DFT results

| Formula | Symmetry | System | Method | Energy given off on taking up CO2 [eV per molecule] | Mass that the first step takes up as CO2 [%] |
|---|---|---|---|---|---|
| Na9Li19Si7O28 | P1 | species: CO2 | r2SCAN meta-GGA | 1.79 | 14.1 |